Al3CrO6 (space group Pc) by HSE06 hybrid DFT -> calculated least direct gap 5.30 eV
Rb₃Li₂PuF₉ (space group P-3m1) by HSE06 hybrid DFT -> calculated least direct gap 3.99 eV
ordered Mg₀.₅Zn₀.₅Se (space group Pna2₁) by HSE06 hybrid DFT -> calculated least direct gap 3.13 eV, calculated band gap with spin-orbit coupling 2.99 eV, calculated least direct gap with spin-orbit coupling 2.99 eV
indium phosphite (space group P6₃/m) by HSE06 hybrid DFT -> calculated least direct gap 6.70 eV, calculated band gap with spin-orbit coupling 6.61 eV
Ac₂FeSnO₆ (space group P2₁/c) by HSE06 hybrid DFT -> calculated least direct gap 2.77 eV, calculated band gap with spin-orbit coupling 2.62 eV
C₃₀H₁₆N₄ (space group P-1) by HSE06 hybrid DFT -> calculated least direct gap 1.09 eV, calculated band gap with spin-orbit coupling 1.05 eV
CuUBr₆ (space group C2) by r²SCAN+U+rVV10 -> calculated least direct gap 1.28 eV, calculated band gap with spin-orbit coupling 1.15 eV
NaTlPo (space group P4/nmm) by HSE06 hybrid DFT -> calculated least direct gap 1.38 eV, calculated band gap with spin-orbit coupling 0.65 eV, calculated least direct gap with spin-orbit coupling 0.89 eV
Ba₂YCoO₅ (space group P2₁) by HSE06 hybrid DFT -> calculated least direct gap 3.37 eV
C11H10MoNO4Pt (space group P-1) by r²SCAN+rVV10 -> calculated least direct gap 1.88 eV, calculated band gap with spin-orbit coupling 1.87 eV
EuAsO₂I (space group P2₁/m) by HSE06 hybrid DFT -> calculated least direct gap 2.33 eV
RbCeTa₂O₇ (space group P4/mmm) by HSE06 hybrid DFT -> calculated least direct gap 2.81 eV
BaPt₂S₄ (space group P2₁/m) by HSE06 hybrid DFT -> calculated least direct gap 2.31 eV, calculated band gap with spin-orbit coupling 2.13 eV, calculated least direct gap with spin-orbit coupling 2.27 eV
Rb₃SbS₄ (space group Pnma) by HSE06 hybrid DFT -> calculated least direct gap 3.27 eV, calculated band gap with spin-orbit coupling 3.28 eV, calculated least direct gap with spin-orbit coupling 3.28 eV
K₂VCl₄ (space group I4/mmm) by HSE06 hybrid DFT -> calculated least direct gap 4.05 eV
RbTl₂NpCl₆ (space group R3) by HSE06 hybrid DFT -> calculated least direct gap 3.67 eV